r2SCAN+U predicts that monoclinic MoLiP₂O₇ in P2₁, #4 has a density of 3.32 g/cm³ and an energy above competing phases of -22 meV/atom. DFT (r2SCAN) gives MnP-type ruthenium arsenide a density of 9.61 g/cm³, an energy above competing phases of 28 meV/atom, a cohesive energy of 4.88 eV/atom and a states at Fermi level of 0.17 per eV per atom. DFT (r2SCAN) predicts that CuGeON in Pmc21 has a density of 5.23 g/cm³, an energy above competing phases of 102 meV/atom and a cohesive energy of 4.48 eV/atom. DFT (r2SCAN) predicts that orthorhombic Ga₄Fe₃Sc₂ in Fmmm, #69 has a density of 6.43 g/cm³, an energy above competing phases of 61 meV/atom, a cohesive energy of 4.08 eV/atom and a states at Fermi level of 0.53 per eV per atom.